First-principles data

Calculations on LuRbS2 (space group R-3m) with r²SCAN yield a total magnetic moment per atom of 0.00 μB per atom. With PBE0, we obtain for F2K (space group I4/mmm) a total magnetic moment per atom of 0.33 μB per atom.